When ordered GaAl0.5In0.5NAs [#6] is calculated with LAK (remark: doubtful: it includes the strain energy of another functional's geometry), the ΔE_mix vs. Pmn21 GaAlNAs and Pmn21 GaInNAs is 11.00 meV per atom.